DFT results

1. bare Cu(111), C atom (bonded to 2 H, O and C) of intact adsorbed EtOH, coverage 1.14 per nm²: r2SCAN ΔSCF on r2SCAN+rVV10 geometries (remark: not checked against measurements) initial-state part of the C 1s shift (relative to C bonded to 2 H, O and C in gaseous EtOH, after adding the adsorbate-free surface's work function) 1.40 eV
2. corundum (aluminum(III) oxide), complex formed by carbon replacing oxygen and carbon replacing aluminum, charge -3, atom: C with 1 C at 1.25 Å and 3 Al at 1.96 to 2.11 Å, part of the defect: r2SCAN ΔSCF (remark: such values missed their lab check) C 1s BE shift due to initial-state effects, relative to the C-on-Al defect at q = +1 -10.66 eV
3. Co(0001) (clean surface), C atom (in CH3Ga; bonded to 3 H and Ga) of reacted GaMe3 (split into CH3Ga (on Co) and 2 × CH3 (on Co)), coverage = 1.19/nm2: r2SCAN ΔSCF on r2SCAN+rVV10 geometries (remark: not checked against measurements; other products may be lower) initial-state part of the C 1s shift (relative to C bonded to 3 H and Ga in gaseous GaMe3, after adding the adsorbate-free surface's work function) 1.54 eV
4. bare RuAl(110), C atom (bonded to 3 H and Si; one of 6 alike) of intact adsorbed SiMe3(NHSiMe3), coverage 1.00 per nm²: r2SCAN ΔSCF on r2SCAN+rVV10 geometries (remark: not checked against measurements; at best metastable, as a reacted form is lower) initial-state part of the C 1s shift (relative to C bonded to 3 H and Si in gaseous SiMe3(NHSiMe3), after adding the adsorbate-free surface's work function) 1.05 eV
5. Ru(0001) (clean surface), C atom (in C8H10ORu; bonded to H, 2 C and Ru; one of 5 alike) of reacted RuCpEt(CO)2 (split into C8H10ORu (on Ru) and CO (on Ru)), coverage = 0.99/nm2: r2SCAN ΔSCF on r2SCAN+rVV10 geometries (remark: not checked against measurements; other products may be lower) initial-state part of the C 1s shift (relative to C bonded to H, 2 C and Ru in gaseous RuCpEt(CO)2, after adding the adsorbate-free surface's work function) 0.92 eV
6. hydroxylated (1̄11) surface of monoclinic HfO₂ with 2.3 terminal and 2.3 bridging OH groups per nm², C atom (in C5H7O2; bonded to O and 2 C; one of 2 alike) of reacted acetylacetone (enol) (split into C5H7O2 (on Hf) and H (on O)), coverage = 0.76/nm2: r2SCAN ΔSCF on r2SCAN+rVV10 geometries (remark: not checked against measurements; other products may be lower) initial-state part of the C 1s shift (relative to C bonded to O and 2 C in gaseous Hacac, 1.31, 1.38 and 1.49 Å from its heavy neighbours) 0.73 eV